Calculated properties

We ran DFT-PBEsol on CoPdNi4 (Cmmm) and found that its magnetic moment per atom is 0.8 μ_B/atom.

We ran DFT (r2SCAN) on NiPt₂Ag₅ (Cmmm) and found that its magnetic moment per atom is 0.1 μ_B/atom.